Simulation summary

With PBEsol, we obtain for Sr$_2$GeO$_4$ in No. 70 (+1.6% strain along [100], no Poisson relaxation) an electron effective mass of 0.39 m_e.

With HLE17, we obtain for Ti$_3$WCo$_2$Ge$_3$ in No. 38 a density of states within about 0.2 eV of the Fermi energy of 0.662 states/eV per atom.

Calculations on BaPbHgO$_2$Br$_2$ in No. 8 with TPSS (remark: doubtful: it includes the strain energy of another functional's geometry) yield a ΔH$_f$ of -1.49 eV atom⁻¹.

Calculations on V$_2$CSb in No. 194 ((0001) in-plane biaxial strain of +3%) with r2SCAN yield a volume of 14.0 Å3/atom.

Calculations on In$_2$Al$_2$SeS$_3$ in No. 12 (ordered C2/m structure with 60% unlike-atom pairs) with MACE-MPA-0 (machine-learned potential) yield a Hill-averaged shear modulus G$_H$ of 9.31 GPa, a Young's modulus (Voigt–Reuss–Hill average) of 23.84 GPa, a maximum zone-centre vibrational frequency of the computational cell of 461.3 cm^-1, a relative energy taking the Cm atomic ordering with 40% unlike-species pairs as zero of 0.940 meV/atom, a Hill-averaged Poisson ratio of 0.280 and a polycrystalline P-wave velocity of 3.001 km/s.

With PBEsol, we obtain for ScPtNS in No. 123 an elastic tensor component C$_{13}$ of 70.61 GPa, an elastic tensor component C$_{33}$ of 262.2 GPa, an elastic tensor component C$_{44}$ of 12.14 GPa and a Hill-averaged Poisson ratio of 0.367.

With PBEsol, we obtain for BaSiN2 in I-42d (remark: without LO-TO splitting) a maximum zone-center phonon frequency (no LO-TO splitting) of 966 cm^-1.

With PBEsol, we obtain for HfAu$_4$Cd in No. 12 a volume of 18.0 Å3/atom.